formula	space group	case	functional	remark	result	experimental value
ilmenite-type LiNbO3	R-3	(0001) surface, 18.9 Å film	DFT-PBEsol	-	E$_{vac}$ − E$_{VBM}$ 6.7 eV	-
Li$_4$CdP$_2$	R-3m, no. 166	-	PET-MAD-S 1.6 (machine-learned potential)	-	mean atomic volume 19 A^3/atom	-
InCu3O2	R-3m	(0001) surface, 13.1 Å film	MACE-MPA-0 (machine-learned potential)	-	surface formation energy 0.1 J/m²	-
Pb3ZrTi2O9	Cmm2	neutral O vacancy (next to 1 Ti), 30-atom cell, from the pure elements	optB86b-vdW	doubtful: it includes the strain energy of another functional's geometry	formation enthalpy 5.5 eV	-
BiSbS$_3$	C2, no. 5	neutral Sb-on-Bi antisite defect, 30-atom cell	HSE06+D3(BJ)	-	calculated largest energy gap near the Fermi level 1.535 eV; calculated E$_{gap}$ (HOMO-LUMO) 1.535 eV	-
ordered Mg$_{0.4}$Cd$_{0.4}$Hg$_{0.2}$Se	C2, no. 5	-	r2SCAN+D3(BJ)-ATM	-	mean atomic volume 28 A^3/atom	-
AgAuIn$_2$O$_4$	P-6m2, no. 187	(11-20) surface, 6.6 Å film	DFT-r2SCAN	doubtful: it includes the strain energy of another functional's geometry	surface formation energy 1.0 J/m²	-
Li$_2$SnF$_6$	P-31m, no. 162	(10-10) surface, 17.5 Å film	r2SCAN+D3(BJ)	-	surface formation energy 0.5 J/m²	-
LaAuAl$_3$	I4mm, no. 107	Si substitutional on Al (4-fold site), 1 in 15	DFT-PBEsol	-	cell length a 4.334 angstrom; unit-cell edge length c 10.79 angstrom; mean dopant-site bond length (CN = 4) 2.568 angstrom; volume change per atom -0.808 %	-
TiIrO$_4$	P2$_1$/c, no. 14	(010) surface, 9.2 Å film	PW91	-	density of states within about 0.2 eV of the Fermi energy 0.458 states/eV per atom	-
omega-phase Ti	-	(11-20) surface, 6.8 Å film	DFT-PBEsol	-	surface formation energy 2.3 J/m²	Ti (phase not stated): mean surface energy = 1.7 J/m² (high temperature, printed temperature unit doubtful)
ordered Mg$_{0.5}$Zn$_{0.5}$O	P3m1, no. 156	neutral Zn monovacancy (site 1 of 2), 32-atom cell	DFT-PBE	-	calculated largest energy gap near the Fermi level 1.715 eV; calculated E$_{gap}$ (HOMO-LUMO) 0.000 eV	Mg0.5Zn0.5O (alloy): band gap = 4.5 eV (film, metastable solid solution)
Hf2ZrTiO8	Pm	neutral Hf vacancy (site 1 of 2), 24-atom cell	DFT-PBE	-	net μ$_{spin}$ per cell 4 μB; highest spin magnetic moment among all atomic sites 0.668 μB	-
SrSO3	P21/m	(010) surface, 7.9 Å film	DFT-PBEsol	-	CBM depth below vacuum 1.8 eV	-
InAl$_3$N$_3$As	P3m1, no. 156	under +3% of biaxial strain in the (0001) plane (on the ordered crystal's own axes)	DFT-PBEsol	-	cell length a 3.481 angstrom; unit-cell edge length c 11.25 angstrom	-
L12 MnPt3	Pm-3m	(111) surface, 11.3 Å film	DFT-PBE	-	density of states within about 0.2 eV of the Fermi energy 0.912 states/eV per atom; electron spin polarization in an energy window around E$_F$ 7.38 %; highest spin magnetic moment among all atomic sites 4.022 μB	-